DFT results

At the RPBE level, magnesium at the Σ5 (210)[001] symmetric tilt grain boundary in fcc rhodium (one solute atom per 0.81 nm²) (remark: the same calculation in r2SCAN missed its lab check) shows a segregation energy from a substitutional site in bulk Rh (negative if bound) (most stable site) of -0.47 eV.